First-principles data

short-circuited Ir(111)/Hf0.5Zr0.5O2(111)/Ir(111) capacitor with the film in the ferroelectric Pca2_1 phase, 6 cation planes thick, ordered alloy, fcc Ir strained to fit the film, abrupt single-domain model, polarization counted from cubic fluorite, with 1/2 F added for each outermost cation at its top interface, polarized toward the top interface by RPBE on r²SCAN+rVV10 geometries (remark: not checked against measurements) -> internal electric field along the film normal (positive along the polarization) 1.8 MV/cm